First-principles data

## zinc-blende SiGe [F-43m], P on Ge's site next to interstitial H, an ordered alloy, charge 0, C3v symmetry
HSE06 at r²SCAN's lattice results
defect bond length d_H-Si from a single-k-point calculation in the 64-site supercell: 1.545 Å
P–Si separation averaged over 3 neighbours of the defect's phosphorus atom (64-site supercell, single-k-point sampling): 2.313 Å

## diamond-cubic Ge [Fd-3m], Si on Ge's site next to interstitial H, at the measured lattice, charge +1, C3v symmetry
DFT (r2SCAN) results
defect bond length d_H-Si from a single-k-point calculation in the 64-site supercell: 1.568 Å
total spin moment m_spin: 0 μ_B